{"compound": "RuPdGa2", "space_group": "Fm-3m", "system": "(110) surface, 10.7 Å film", "method": "r2SCAN+SOC", "calculated band gap [eV]": 0.00}
{"compound": "dimolybdenum carbide (Mo₂C)", "system": "(112̄0)-oriented film, approximately 10 Å thick", "method": "HSE06", "calculated band gap [eV]": 0.00}